At the HSE06 on r2SCAN geometries level, an O atom (neighbours Ga at 1.83 Å (which has 4 O), In at 2.07 Å (6 O), In at 2.17 Å (4 O), In at 2.37 Å (6 O); 3.84 Å from the defect) at an O vacancy holding one H (charge -1; as H on metal; the missing O was bonded to 2 In and 2 Zn; nearest metals Zn at 1.7 Å, Zn at 2.0 Å, In at 2.3 Å, In at 2.4 Å and Ga at 3.5 Å) in amorphous In-Ga-Zn-O (In:Ga:Zn = 5:1:3) (remark: such values missed their lab check; a learned potential made the glass; it may ionize in a larger cell; metals trap two of the electrons, and in HSE06 such forms are almost never as stable as charge +1; the sign means little, as η is near 1) shows a NQCC C_Q for ¹⁷O of 3.22 MHz and a quadrupolar asymmetry parameter ηQ of 0.93.

At the r²SCAN level, an O atom (bonded to 3 In; 3.53 Å from the defect) at interstitial H (charge +1; as a hydroxyl; nearest metals Zn at 2.5 Å, In at 2.6 Å, In at 2.7 Å, In at 2.9 Å and In at 3.1 Å) in amorphous ternary oxide containing indium and zinc in a mole ratio of 5 to 1 (remark: such values missed their lab check; a learned potential made the glass) shows a NQCC C_Q for ¹⁷O of 3.17 MHz and a quadrupolar asymmetry parameter ηQ of 0.72.

At the r²SCAN level, an O atom (bonded to 3 In and 1 Ga; 2.67 Å from the defect) at an O vacancy (charge 0; the missing O was bonded to 1 In and 2 Ga; nearest metals Ga at 1.5 Å, In at 1.5 Å, Ga at 2.5 Å, Ga at 3.3 Å and In at 3.4 Å) in amorphous ternary oxide containing indium and gallium in a mole ratio of 1 to 2 (remark: such values missed their lab check; a learned potential made the glass) shows a NQCC C_Q for ¹⁷O of -3.12 MHz and a quadrupolar asymmetry parameter ηQ of 0.84.

At the LAK on r2SCAN geometries level, an O atom (bonded to 4 Zn; 3.57 Å from the defect) at interstitial H (charge +1; as a hydroxyl; nearest metals Zn at 2.4 Å, Zn at 2.5 Å, Zn at 2.6 Å, Zn at 2.6 Å and Ga at 2.8 Å) in amorphous Ga-Zn oxide (Ga:Zn = 1:5) (remark: such values missed their lab check; a learned potential made the glass) shows a NQCC C_Q for ¹⁷O of -2.23 MHz.

According to HSE06 on r2SCAN geometries, an O atom (bonded to 1 In and 3 Zn at 1.95 to 2.14 Å) in amorphous ternary oxide containing indium and zinc in a mole ratio of 1 to 2 (defect-free, quenched sample 7) (remark: such values missed their lab check; a learned potential made the glass) has a NQCC C_Q for ¹⁷O of 2.54 MHz.

At the LAK on r2SCAN geometries level, an O atom (bonded to 1 In and 3 Zn; 3.90 Å from the defect) at an O vacancy (charge +2; the missing O was bonded to 2 In and 1 Zn; nearest metals In at 2.4 Å, Zn at 2.6 Å, In at 2.8 Å, In at 3.0 Å and In at 3.1 Å) in amorphous ternary oxide containing indium and zinc in a mole ratio of 2 to 1 (remark: such values missed their lab check; a learned potential made the glass) shows a NQCC C_Q for ¹⁷O of -3.09 MHz.

At the HSE06 on r2SCAN geometries level, an O atom (bonded to 1 In and 2 Ga; 2.67 Å from the defect) at interstitial H (charge -1; as H on metal; nearest metals Ga at 1.7 Å, In at 2.2 Å, In at 2.8 Å, Ga at 2.9 Å and Ga at 3.1 Å) in amorphous In-Ga oxide (In:Ga = 2:1) (remark: such values missed their lab check; a learned potential made the glass; the structure isn't a minimum in HSE06; usually not the lowest form at this charge) shows a NQCC C_Q for ¹⁷O of 4.38 MHz.

At the r²SCAN level, an O atom (bonded to 2 Ga and 1 Zn; 2.60 Å from the defect) at interstitial H (charge -1; as a hydroxyl; nearest metals Ga at 2.4 Å, Ga at 2.5 Å, Ga at 2.6 Å, Ga at 2.8 Å and Zn at 3.0 Å) in amorphous Ga-Zn oxide (Ga:Zn = 2:1) (remark: such values missed their lab check; a learned potential made the glass; metals trap two of the electrons; includes a lasting rearrangement of the glass) shows a NQCC C_Q for ¹⁷O of 5.32 MHz and a quadrupolar asymmetry parameter ηQ of 0.62.

According to r²SCAN, an O atom (bonded to 2 In and 2 Ga at 1.85 to 2.42 Å) in amorphous In-Ga-Zn-O (In:Ga:Zn = 3:2:1) (defect-free, quenched sample 6) (remark: such values missed their lab check; a learned potential made the glass) has a NQCC C_Q for ¹⁷O of 3.87 MHz and a quadrupolar asymmetry parameter ηQ of 0.49.

According to HSE06 on r2SCAN geometries, an O atom (bonded to 1 In and 2 Ga; 3.72 Å from the defect) at an O vacancy holding two H (charge +2; as one H on metal and a hydroxyl; the missing O was bonded to 1 In and 2 Ga; nearest metals Ga at 1.8 Å, Ga at 1.9 Å, In at 2.5 Å, Ga at 3.2 Å and Ga at 3.6 Å) in amorphous ternary oxide containing indium and gallium in a mole ratio of 1 to 5 (remark: such values missed their lab check; a learned potential made the glass) has a NQCC C_Q for ¹⁷O of 5.58 MHz.

According to HSE06 on r2SCAN geometries, an O atom (bonded to 1 In and 2 Ga; 2.65 Å from the defect) at an O vacancy holding one H (charge -1; as H on metal; the missing O was bonded to 1 In and 2 Zn; nearest metals Zn at 1.8 Å, In at 1.9 Å, Zn at 1.9 Å, In at 3.1 Å and Ga at 3.5 Å) in amorphous In-Ga-Zn-O (In:Ga:Zn = 3:1:2) (remark: such values missed their lab check; a learned potential made the glass; it may ionize in a larger cell; metals trap two of the electrons, and in HSE06 such forms are almost never as stable as charge +1) has a NQCC C_Q for ¹⁷O of 4.84 MHz.

At the HSE06 on r2SCAN geometries level, an O atom (bonded to 2 Ga and 1 Zn at 1.80 to 1.95 Å) in amorphous ternary oxide containing gallium and zinc in a mole ratio of 1 to 1 (defect-free, quenched sample 6) (remark: such values missed their lab check; a learned potential made the glass) shows a NQCC C_Q for ¹⁷O of 5.23 MHz.

At the LAK on r2SCAN geometries level, an O atom (bonded to 4 Zn; 2.55 Å from the defect) at an O vacancy holding two H (charge 0; as two H on metals; the missing O was bonded to 4 Zn; nearest metals Zn at 1.6 Å, Zn at 1.8 Å, Zn at 2.3 Å, Zn at 2.6 Å and Zn at 3.4 Å) in amorphous Ga-Zn oxide (Ga:Zn = 1:2) (remark: such values missed their lab check; a learned potential made the glass) shows a NQCC C_Q for ¹⁷O of -2.82 MHz.

According to HSE06 on r2SCAN geometries, an O atom (bonded to 2 Ga and 1 Zn at 1.83 to 1.93 Å) in amorphous In-Ga-Zn-O (In:Ga:Zn = 1:4:1) (defect-free, quenched sample 6) (remark: such values missed their lab check; a learned potential made the glass) has a NQCC C_Q for ¹⁷O of 6.07 MHz.

According to r²SCAN, an O atom (bonded to 1 In, 1 Ga and 2 Zn; 3.89 Å from the defect) at interstitial H (charge +1; as a hydroxyl; nearest metals Ga at 2.3 Å, Zn at 2.3 Å, Zn at 2.7 Å, Ga at 2.8 Å and In at 3.0 Å) in amorphous InGaZnO4 of low density (5.53 g/cm³) (remark: such values missed their lab check; a learned potential made the glass) has a NQCC C_Q for ¹⁷O of 2.76 MHz and a quadrupolar asymmetry parameter ηQ of 0.39.

According to LAK on r2SCAN geometries, an O atom (bonded to 1 In, 1 Ga and 2 Zn; 3.73 Å from the defect) at an O vacancy holding one H (charge +1; as H on metal; the missing O was bonded to 1 In, 2 Ga and 1 Zn; nearest metals Ga at 1.8 Å, Zn at 2.2 Å, In at 2.4 Å, Ga at 3.1 Å and Zn at 3.5 Å) in amorphous In-Ga-Zn oxide (In:Ga:Zn = 2:3:1) (remark: such values missed their lab check; a learned potential made the glass; includes a lasting rearrangement of the glass) has a NQCC C_Q for ¹⁷O of -0.51 MHz.

According to LAK on r2SCAN geometries, an O atom (bonded to 2 Ga and 1 Zn; 2.72 Å from the defect) at interstitial H (charge -1; as a hydroxyl; nearest metals Ga at 2.4 Å, Ga at 2.5 Å, Ga at 2.6 Å, Ga at 3.1 Å and Ga at 3.2 Å) in amorphous ternary oxide containing gallium and zinc in a mole ratio of 5 to 1 (remark: such values missed their lab check; a learned potential made the glass; metals trap two of the electrons; includes a lasting rearrangement of the glass) has a NQCC C_Q for ¹⁷O of -5.03 MHz.

At the r²SCAN level, an O atom (bonded to 3 Ga at 1.86 to 1.99 Å) in amorphous In-Ga oxide (In:Ga = 1:1) (defect-free, quenched sample 8) (remark: such values missed their lab check; a learned potential made the glass) shows a NQCC C_Q for ¹⁷O of 5.71 MHz and a quadrupolar asymmetry parameter ηQ of 0.08.

According to HSE06 on r2SCAN geometries, an O atom (bonded to 3 In and 1 Zn at 1.91 to 2.30 Å) in amorphous In-Ga-Zn-O (In:Ga:Zn = 1:1:2) (defect-free, quenched sample 7) (remark: such values missed their lab check; a learned potential made the glass) has a NQCC C_Q for ¹⁷O of -2.53 MHz.

At the HSE06 on r2SCAN geometries level, an O atom (bonded to 2 In and 2 Zn; 3.80 Å from the defect) at an O vacancy holding one H (charge -1; as H on metal; the missing O was bonded to 3 In and 1 Zn; nearest metals In at 2.0 Å, Zn at 2.4 Å, In at 2.4 Å, In at 2.5 Å and Zn at 2.9 Å) in amorphous In-Ga-Zn oxide (In:Ga:Zn = 2:1:3) (remark: such values missed their lab check; a learned potential made the glass; metals trap two of the electrons, and in HSE06 such forms are almost never as stable as charge +1; includes a lasting rearrangement of the glass) shows a NQCC C_Q for ¹⁷O of 3.98 MHz.

At the r²SCAN level, an O atom (bonded to 3 In and 1 Ga at 1.88 to 2.39 Å) in amorphous In-Ga-Zn-O (In:Ga:Zn = 1:2:1) (defect-free, quenched sample 8) (remark: such values missed their lab check; a learned potential made the glass) shows a NQCC C_Q for ¹⁷O of -2.30 MHz and a quadrupolar asymmetry parameter ηQ of 0.38.

According to HSE06 on r2SCAN geometries, an O atom (bonded to 1 In and 3 Zn; 3.79 Å from the defect) at interstitial H (charge -1; as a hydroxyl; nearest metals Zn at 2.4 Å, In at 2.5 Å, Zn at 2.7 Å, In at 2.8 Å and In at 3.0 Å) in amorphous In-Ga-Zn oxide (In:Ga:Zn = 4:1:1) (remark: such values missed their lab check; a learned potential made the glass; it may ionize in a larger cell; metals trap two of the electrons, and in HSE06 such forms are almost never as stable as charge +1) has a NQCC C_Q for ¹⁷O of 3.31 MHz.

According to r²SCAN, an O atom (bonded to 2 In, 1 Ga and 1 Zn; 3.18 Å from the defect) at an O vacancy holding two H (charge +2; as one H on metal and a hydroxyl; the missing O was bonded to 1 In and 2 Ga; nearest metals Ga at 1.9 Å, Ga at 2.2 Å, In at 2.8 Å, In at 3.4 Å and In at 3.5 Å) in amorphous In-Ga-Zn-O (In:Ga:Zn = 3:1:1) (remark: such values missed their lab check; a learned potential made the glass) has a NQCC C_Q for ¹⁷O of 3.29 MHz and a quadrupolar asymmetry parameter ηQ of 0.62.

At the r²SCAN level, an O atom (bonded to 1 Ga and 3 Zn; 3.04 Å from the defect) at an O vacancy holding two H (charge 0; as two H on metals; the missing O was bonded to 4 Zn; nearest metals Zn at 1.8 Å, Zn at 2.1 Å, Zn at 2.4 Å, Zn at 2.8 Å and Ga at 3.4 Å) in amorphous In-Ga-Zn oxide (In:Ga:Zn = 1:3:6) (remark: such values missed their lab check; a learned potential made the glass) shows a NQCC C_Q for ¹⁷O of 4.07 MHz and a quadrupolar asymmetry parameter ηQ of 0.38.